First-principles data

When the (11-20) surface plane of Pb4 Se1 Sn1 Te4 (R3m) (6.9 Å thick layer) is calculated with GGA-PBE, the electron affinity (EA) is 3.99 eV.